{"compound": "Zr21S8", "space_group": "No. 87", "method": "r2SCAN", "D(EF) [per eV per atom]": 0.72}
{"compound": "CsNa2Tl3Cl6", "space_group": "C2/m", "method": "r2SCAN+rVV10", "electron mass parallel to the b-axis [mₑ]": 0.78, "effective mass of electrons normal to the (100) plane [mₑ]": 8.6, "effective mass of electrons along the crystallographic c axis [mₑ]": 15}